- clean tungsten (110) surface, reaction Mo(NtBu)2(NMe2)2 → Mo(NtBu)(NMe2)2* + NtBu* (Mo(NtBu)2(NMe2)2 = bis(tert-butylimido)bis(dimethylamido)molybdenum) at a full inhibitor layer of acetylacetone (enol) (bound by Hacac → C5H7O2* + ½ H2; 2.7 per nm²), surface cell area 1.48 nm², p = 10 Pa: transition-state theory on r2SCAN+rVV10 (remark: not checked against measurements; from a constrained structure, not a true saddle; with estimated vibrations) log₁₀ of the Arrhenius prefactor for the surface reaction starting from the adsorbed state, in s⁻¹, at 250 °C 9.2, decadic logarithm of the rate coefficient in s⁻¹ for reaction out of the adsorbed state at 250 °C -72.5
- loss of one I atom from adsorbed MoOI4 to the surface, forming MoOI3* and I*, on Si-terminated MoSi2(112) in the tetragonal phase: harmonic transition-state theory on optB88-vdW//rev-vdW-DF2 (remark: the same calculation in rev-vdW-DF2 missed its lab check on barriers; the surface itself rearranges) log10(kf/s⁻¹) at 200 °C 10.6, log10(kf/s⁻¹) at 300 °C 10.9, log10(kf/s⁻¹) at 400 °C 11.1
- gas-phase dissociative ionization e⁻ + SiMe2(nPr) → SiMe(nPr)⁺ + CH3 + 2 e⁻: ωB97M-V//ωB97X-D3(BJ) (remark: not checked against measurements) thermochemical reaction threshold ΔE(0 K) 10.04 eV
- α-cristobalite SiO2(101) terminated by 4.9 non-geminal single silanol groups per nm², reaction O-SiCl3* + H2O → O-SiCl2(OH)* + HCl (co-reactant's ligand exchange; following O-H* + SiCl4 → O-SiCl3* + HCl; the grafted Si is bonded to one O of the surface), 1.63 nm² slab cell: r2SCAN+rVV10 (remark: not checked against measurements) energy of adsorption before reaction, with negative values for bound states -0.74 eV, reaction energy from separated reactants to separated products -0.35 eV, E(separated products, best site found) − E(separated reactants) -0.49 eV, energy of the adsorbed products relative to the separated reactants, before desorption -0.87 eV, energy cost of desorbing the gaseous product from the surface 0.52 eV
- oxidation of the Si-H bond in the SiGe cluster model SiH2(GeH3)-H by aqueous peracetic acid, 3 extra explicit H2O, [etchant] = 1 M, one-step oxidation, not the lowest path found: ωB97M-V/C-PCM//B3LYP-D4 (remark: this method missed its lab check; probably too high, as this functional overestimates saddles with a long O-O bond) overall free-energy barrier ΔG‡ (25 °C, largest climb from the reactants or any earlier minimum) 163.2 kJ/mol
- Rh(CH2CCH2)(CO)2 dissociation into Rh(CO)2 and CH2CCH2 on the Si-terminated (011) surface of MnP-type RhSi (lattice axes b < a < c): optB88-vdW//rev-vdW-DF2 (remark: this method puts whole depositions too far uphill) ΔE_rxn (species adsorbed separately) -0.02 eV
- bare monoclinic WO3(001), surface O atom (bonded to 2 W; 1.8 Å below the surface's top heavy atom; one of 8 alike): PBEsol ΔSCF on r2SCAN+rVV10 geometries (remark: its lab check passed, but had no case like this) O 1s XPS binding energy on the vacuum scale with single-line experimental calibration 537.11 eV, O 1s CLS relative to the substrate component 0.13 eV
- tantalum-doped 2H-MoS2 (P63/mmc) at a doping concentration of 2.3×10²¹ cm⁻³ (12.5% of Mo sites), bulk layered structure, periodically repeated neutral impurities, r2SCAN+rVV10 lattice of the pure host, spin-orbit coupling not included: TASK on r2SCAN+rVV10 geometries (remark: the same calculation in HSE06 missed its lab check) m*h,opt of the undoped host at matched carrier density with jellium compensation 0.946 m0, unscreened plasma energy of the pristine host with as many holes and a uniform compensating background charge 1.83 eV
- coincidence interface of W(110) with N-terminated TiN(111), 14:13 surface unit cells, twist angle 0.8°, in-plane strain in TiN of 0.8% and -2.2%: r2SCAN+rVV10 (remark: not checked against measurements; an idealized interface; its electronic or magnetic state is unsure) work of cleaving inside the W, leaving its interfacial layer attached 7.36 J m-2
- ligand redistribution ZrCl4(g) + AlH3(g) → ZrHCl3(g) + AlH2Cl(g): collision-limit rate theory on ωB97M-V//ωB97X-D3(BJ) (remark: not checked against measurements; no saddle was found, and the real rate may be far lower) common logarithm of an upper bound on the high-pressure-limit reaction probability per collision at 100 °C -3.1, common logarithm of an upper bound on the high-pressure-limit reaction probability per collision at 200 °C -2.1, common logarithm of an upper bound on the high-pressure-limit reaction probability per collision at 300 °C -1.5, common logarithm of an upper bound on the high-pressure-limit reaction probability per collision at 400 °C -1.1
- palladium in Fm-3m, Cd impurity on the (111) surface, Cd adatom at an hcp hollow site on the terrace, unreconstructed vicinal (557) surface, A-type steps, terrace width 13.4 Å, one Cd per 8.2 Å of step length: PBEsol height relative to the unrelaxed terrace 2.15 Å, nearest Cd–Pd separation 2.68 Å
- Cl-adsorbed Cu(111) (θ = 13.7 Cl/nm², initially adsorbate-free surface), lateral cell area of 0.66 nm²: r2SCAN+rVV10 (remark: a rebuilt layer, which a real surface needn't reach) initial mean Bader charge of surface Cu later bonded to 1 added Cl -0.01 e, post-modification mean Bader charge of surface Cu bound to 1 added Cl 0.20 e, average backbond length to Cu before the modification for surface Cu bound to 1 of the added Cl (intact backbonds only) 2.513 Å, mean Cu–Cu back-bond length after modification, intact back bonds of surface Cu bonded to 1 added Cl 2.512 Å
- bare Ru(0001), band of the wag of CH2 bonded to C and S (mixed with the rock of CH3 bonded to C; one mode per cell) at the reacting site after the step EtSH → SEt* + H* (EtSH dissociates at a bond to H), 1.0 nm² cell: r2SCAN+rVV10 (remark: the product may have lower forms) fraction of the band's vibrational character from the assigned motion 70 %
- trifluoroacetylacetone (enol) adsorbed on Si0.5Ge0.5(100)-(2×1), with one H on each dimer atom, coverage 0.82 per nm², intact: r2SCAN+rVV10 (remark: one random arrangement of the alloy; at best metastable, as a reacted form is lower in r2SCAN+rVV10) Bader net charge on the adsorbed molecule or its fragments -0.06 e, E_vac(after adsorption) − E_vac(before adsorption) -0.47 eV
- 4H-SiC (P63mc) doped with gallium to 1.3×10²¹ cm⁻³ (2.78% of the silicon sites), periodically repeated neutral dopants, h site coordinated by 4 C, r2SCAN lattice constants of the pristine host, site symmetry 3m, no SOC: TASK on r2SCAN geometries (remark: not checked against measurements; another form is close in energy, and other methods may prefer it) free holes per dopant 1
- adsorbate-free Rh(111), surface Rh atom (bonded to 9 Rh, and to C and Ga of the adsorbate; 0.2 Å above the adsorbate-free surface's top heavy atom) beside reacted GaMe3 (split into CH3Ga (on Rh) and 2 × CH3 (on Rh)), adsorbed at an areal density of 1.01/nm²: RPBE ΔSCF on r2SCAN+rVV10 geometries (remark: its lab check passed, but had no case like this; other products may be lower) rhodium 3d5/2 electron binding energy below the Fermi level after calibration against a single experimental peak 307.09 eV, Rh 3d5/2 CLS relative to the substrate component -0.13 eV
- amorphous In-Ga-Zn oxide (In:Ga:Zn = 2:3:1), In atom (neighbours O at 2.07, 2.08, 2.18, 2.27 and 2.29 Å; nearest metal In at 3.12 Å; 4.51 Å from the defect) at an O vacancy (charge +1; the missing O was bonded to 3 In; nearest metals In at 2.0 Å, In at 2.1 Å, In at 2.5 Å, Zn at 3.4 Å and Ga at 3.5 Å): r2SCAN (remark: a learned potential made the glass; this form is never the stable one in HSE06) s-orbital spin population in the atom's PAW sphere 0.005 electrons, p-orbital spin population in the atom's PAW sphere 0.001 electrons, d-orbital spin population in the atom's PAW sphere 0.001 electrons
- an isolated pair of neutral Nb and Tc atoms, lowest electronic state found, relative to the separate atoms: scalar-relativistic Hartree-Fock (remark: not checked against measurements) pair potential V(r) at r = 1.3 Å 38.68 eV, pair potential V(r) at r = 1.4 Å 22.82 eV, pair potential V(r) at r = 1.5 Å 13.58 eV, pair potential V(r) at r = 1.6 Å 8.274 eV, pair potential V(r) at r = 1.8 Å 3.258 eV, pair potential V(r) at r = 2 Å 1.295 eV
- perovskite CdSnO3, stress-free, space group Pnma, pseudocubic axes a ≤ b ≤ c, single domain at 0 K and fixed strain: PBEsol (remark: a very soft mode makes the permittivity uncertain along one axis; the gap is narrow, which makes responses unsure) static relative permittivity along the a axis 16.5, zero-frequency dielectric constant for E ∥ b 16.5, static dielectric constant along c 108
- alpha-Ga2O3 in R-3c, Fe on Ga's site: DD-RSH-CAM (remark: less sure for a partly filled d or f shell; a charge may not be stable; the carriers may be the host's own; the host's gap may be too wide; this method missed its lab check) (3+/2+) level relative to the valence band maximum 1.02 eV, (3+/2+) level's depth below the conduction band minimum 4.88 eV
- In-Zn-O in the amorphous phase (In:Zn at. ratio 1:5), Zn atom (bonded to 4 O; 3.53 Å from the defect) at an O vacancy (charge 0; the missing O was bonded to 1 In and 3 Zn; nearest metals Zn at 1.6 Å, Zn at 1.7 Å, In at 2.2 Å, Zn at 2.6 Å and Zn at 3.1 Å): r2SCAN (remark: such values missed their lab check; a learned potential made the glass) ⁶⁷Zn quadrupole coupling constant (C_Q) 14.6 MHz, asymmetry ηQ of the quadrupole coupling tensor 0.27
- near-interfacial Si atom occupying one C site in a stack of SiO2 on the polar planes of 4H-SiC, Si-coordinated site (CN = 4) in 4H-SiC, d = 1.1 Å from interface 1, (0001) Si face in contact with SiO2: HSE06 (remark: one site in one model; one charge is only metastable; this method missed its lab check) trap energy ET − EV for the +2/+1 transition, with EV of 4H-SiC -0.16 eV, E_CBM − ε(+2/+1) in 4H-SiC 3.30 eV, defect level (+2/+1) above EV of a-SiO2 2.01 eV, EC − Et (+2/+1, a-SiO2) 5.46 eV
- an isolated pair of neutral Zr and Xe atoms, lowest electronic state found, relative to the separate atoms: scalar-relativistic CCSD(T) (remark: not checked against measurements) pair potential V(r) at r = 2.4 Å 1.890 eV, pair potential V(r) at r = 2.6 Å 0.921 eV, pair potential V(r) at r = 2.8 Å 0.488 eV, pair potential V(r) at r = 3 Å 0.298 eV, pair potential V(r) at r = 3.25 Å 0.191 eV
- the gas-phase reaction Ta(NEt)(OEt)3 → Ta(NEt)(OEt)2 + OEt: ωB97M-V//PBE0-D3(BJ) (remark: not checked against measurements) BDE at 298 K 465.5 kJ/mol, reaction Gibbs free energy at 298 K and 1 bar 404 kJ/mol, reaction Gibbs free energy at 500 K and 1 bar 360 kJ/mol, reaction Gibbs free energy at 700 K and 1 bar 316 kJ/mol
- Mo(CO)3 on O-precovered Mo(110) (11.4 O/nm²), simulation cell of 1.75 nm² in the surface plane: r2SCAN+rVV10//rev-vdW-DF2 (remark: the same calculation in rev-vdW-DF2 missed its lab check on clean surfaces; the layer rearranges into a higher form than its reference, and a lower one may exist; the layer has a lower arrangement that the search missed) formation energy w.r.t. Mo(s) + CH4(g) + H2O(g) + H2(g) 5.91 eV
- isolated slab with 12 metal-atom layers built from bulk P21/c ZrO2 in the (001) orientation, nothing adsorbed on either face: one-shot HSE06 on r2SCAN+rVV10 orbitals and geometries (remark: this method missed its lab check; the k-mesh can miss a band edge) IE from the bulk valence band edge (two-face mean) 8.30 eV
- activated complex in the gas-phase addition reaction between OsO4 and HCl that gives OsO3(OH)Cl, on the S = 0 spin surface: ωB97X-D3(BJ) bond-breaking H···Cl distance 1.60 Å, Mayer bond order for the H-Cl bond being cleaved 0.47, length of the forming Os–Cl bond 2.74 Å, Mayer bond order between the bond-forming Os and Cl atoms 0.45, length of the forming H–O bond 1.17 Å, Mayer bond order between the bond-forming H and O atoms 0.50
- wurtzite polymorph of GaN with As substituting for 8.33 of every 100 anions, fully relaxed Ga48N44As4 supercell, single-domain: LDA (remark: not checked against measurements) second-order elastic constant C11 328 GPa, second-order elastic constant C12 124 GPa, second-order elastic constant C13 90 GPa, second-order elastic constant C33 371 GPa, second-order elastic constant C44 86 GPa
- gaseous RhCp(CNMe), name: (cyclopentadienyl)(methyl isocyanide)rhodium: ωB97X-D3(BJ) (remark: a ground state's spin is unsure) shortest centre–ligand Rh–C bond distance 1.958 Å, largest Rh–C separation between centre and ligand 2.322 Å, C–Rh–Ct angle (Ct = cyclopentadienyl centroid) 139 degrees
- bixbyite In2O3 in Ia-3, Cu on In's site, S6-symmetric In site, neutral, 2 unpaired electrons: PBEsol (partly with r2SCAN force constants) + T-matrix and Boltzmann transport (remark: the same calculation in r2SCAN missed its lab check; leaves out scattering by the defect's spin or reorientation) defect concentration nd that lowers κL by 10% at 300 K 2.7e+20 cm⁻³
- the gas-phase reaction BCl(NH2)2 → BCl(NH2) + NH2: a collision-limit estimate on ωB97M(2)//PBE0-D3(BJ) (remark: not checked against measurements) upper-limit estimate of log10(k∞ / s⁻¹) at T = 200 °C -41.1, upper-limit estimate of log10(k∞ / s⁻¹) at T = 300 °C -30.7, upper-limit estimate of log10(k∞ / s⁻¹) at T = 400 °C -23.4
- t-HfO2:Eu (P42/nmc) with 12.5% Eu on the cation sublattice and 3.12% charge-compensating V_O on the O sublattice, 0 GPa, Hf28Eu4O62 quasirandom supercell, single configuration: HSE06 (remark: not checked against measurements; the tetragonal cell is distorted, and is tetragonal only on average; 4f levels left out) computed VBM–CBM gap (counting any defect levels) 5.9 eV